Calculated properties

compound & functional & CO binding energy [kJ mol⁻¹] & CO$_{2}$ binding energy [kJ mol⁻¹] & ρ$_{calc}$ [g/cm3] & maximum diameter of a sphere that can diffuse through [Å] \\
\hline
Cu/[B]-LAU (4 Ge) & PBE-D3 & 190 & 45.3 & 2.41 & 3.4 \\